DFT results

Compound; Space group; System; Functional; Remark; Result
Ta3P5; Cmcm; (010) biaxial strain, ε = +1.5%; TM; doubtful: this method may have relaxed the cell to another structure than the given one; "electronic density of states near the Fermi level (within about 0.4 eV) 0.411 states/eV per atom; ΔE vs. the undeformed cell -5.409 meV atom⁻¹; mean in-plane stress (negative in compression) 0.435 GPa"
V2TaC3; P4/nmm; -; DFT-HSE06; -; electronic density of states near the Fermi level (within about 0.4 eV) 0.388 states/eV per atom
BiIn; P4/nmm; -; HSEsol; -; electronic density of states near the Fermi level (within about 0.4 eV) 0.256 states/eV per atom
Ti5S2Se6Te2; P3m1; -; DFT-HSE06; -; electronic density of states near the Fermi level (within about 0.4 eV) 0.264 states/eV per atom
Al4Ru2Ti3Sc3; I4/mmm; +2.25% [100]/[001] shear strain; HISS; -; "electronic density of states near the Fermi level (within about 0.4 eV) 0.454 states/eV per atom; ΔE vs. the undeformed cell 2.652 meV atom⁻¹; shearing stress 2.352 GPa"
ZnTe; P63/mmc; -; DFT (LDA); -; electronic density of states near the Fermi level (within about 0.4 eV) 0.333 states/eV per atom
BiSn3Cd2Au4Sb2; I-42m; -; DFT-PBEsol; doubtful; electronic density of states near the Fermi level (within about 0.4 eV) 0.375 states/eV per atom
LaCo2Sb2; Fmmm; -; DFT (LDA); -; "electronic density of states near the Fermi level (within about 0.4 eV) 0.840 states/eV per atom; spin polarization ratio near the Fermi energy -33.72 %; highest spin magnetic moment among all atomic sites 0.779 Bohr magnetons"